First-principles data

Calculations on the (010) surface of TiIr in Cmcm (8.2 Å film) with PBEsol yield a workfunction of 4.45 eV.
Calculations on VMo2WSe8 in Pmm2 with rVV10 yield a density of electronic states g(E) within roughly 0.4 eV on either side of the Fermi level of 0.383 states/eV per atom.
With r2SCAN, we obtain for a (100) film of FeRh2Ge (about 8 Å thick (on the ordered crystal's own axes), with Mn for the outermost Fe) a net magnetization of 1.14 μ_B/atom.
With rev-vdW-DF2, we obtain for Mo2WSSe5 in Cm a harmonic average of the effective mass of holes over crystal directions of 0.910 m0.